Compound	Space group	Theory	Remark	Mixing energy relative to Mn2Fe4CoNi5 and Mn2Fe4CoPd5 in the Pmm2 structure [meV per atom]
Mn2Fe4CoNi2Pd3	Pmm2	HSE06	doubtful: it includes the strain energy of another functional's geometry	-66.55